[r²SCAN] rhombohedral In2Li3O12P3: electric field gradient Vzz at Li = 0.156 ×10²¹ V/m², electric field gradient asymmetry η at the lithium nucleus = 0.98, size of the Li NMR quadrupolar coupling CQ = 0.151 MHz, highest Li NQR frequency = 0.086 MHz, electric field gradient Vzz at P = 2.10 ×10²¹ V/m², electric field gradient asymmetry η at the phosphorus nucleus = 0.91
[r²SCAN] NiRh2 in Immm, no. 71: electric field gradient Vzz at Ni = -1.30 ×10²¹ V/m², electric field gradient asymmetry η at the nickel nucleus = 0.94, size of the Ni NMR quadrupolar coupling CQ = 5.10 MHz, highest Ni NQR frequency = 2.90 MHz, electric field gradient Vzz at Rh = 0.56 ×10²¹ V/m², electric field gradient asymmetry η at the rhodium nucleus = 0.80
[r2SCAN+rVV10] Li4Sb4Sr3 in Immm, no. 71: electric field gradient Vzz at Li = -0.03 ×10²¹ V/m²
[r2SCAN+rVV10] RbNaCd2Sb2 in P-3m1: electric field gradient Vzz at Rb = -0.64 ×10²¹ V/m², electric field gradient asymmetry η at the rubidium nucleus = 0.00, size of the Rb NMR quadrupolar coupling CQ = 2.07 MHz, highest Rb NQR frequency = 1.04 MHz, electric field gradient Vzz at Na = 0.122 ×10²¹ V/m², electric field gradient asymmetry η at the sodium nucleus = 0.00
[r²SCAN] InMgNi2 in P63/mmc, no. 194: electric field gradient Vzz at Mg = 2.77 ×10²¹ V/m², electric field gradient asymmetry η at the magnesium nucleus = 0.00, size of the Mg NMR quadrupolar coupling CQ = 13.3 MHz, highest Mg NQR frequency = 3.99 MHz, electric field gradient Vzz at Ni = 0.17 ×10²¹ V/m², electric field gradient asymmetry η at the nickel nucleus = 0.00
[r²SCAN] AgLa4Ru in C2/c, no. 15: electric field gradient Vzz at Ru = -8.83 ×10²¹ V/m², electric field gradient asymmetry η at the ruthenium nucleus = 0.54, size of the Ru NMR quadrupolar coupling CQ = 98.2 MHz, highest Ru NQR frequency = 28.0 MHz, electric field gradient Vzz at Ag = -2.15 ×10²¹ V/m², electric field gradient asymmetry η at the silver nucleus = 0.92
[r2SCAN+rVV10] LaLiRaS3 in Pnma, no. 62: electric field gradient Vzz at Li = -0.051 ×10²¹ V/m², electric field gradient asymmetry η at the lithium nucleus = 0.38, size of the Li NMR quadrupolar coupling CQ = 0.049 MHz, highest Li NQR frequency = 0.025 MHz, electric field gradient Vzz at Ra = -4.02 ×10²¹ V/m², electric field gradient asymmetry η at the radium nucleus = 0.91
[r²SCAN] Cl5LiNa4 in C2/m, no. 12: electric field gradient Vzz at Li = -0.018 ×10²¹ V/m², electric field gradient asymmetry η at the lithium nucleus = 0.53, size of the Li NMR quadrupolar coupling CQ = 0.018 MHz, highest Li NQR frequency = 0.009 MHz